DFT results

Within r²SCAN, Ag6OF4 (Cc) is found to have an average Bader volume of Ag of 17.7 Å^3, an average Bader volume of O of 12.0 Å^3 and an average Bader volume of F of 12.5 Å^3.